{"formula": "Ba2 O6 Sn1 Ti1", "sg": "P4mm", "xc": "MACE-MPA-0 (machine-learned potential)", "volume [Å³ per atom]": 14}